Task: estimate the r2SCAN0 result for Cu4Cd2SiGeSe4Te4 in P1 (remark: doubtful: it includes the strain energy of another functional's geometry).
Answer: ΔH_mix relative to Cu₂CdSiSe₂Te₂ (C2) and Cu₂CdGeSe₂Te₂ (C2) 0.486 meV per atom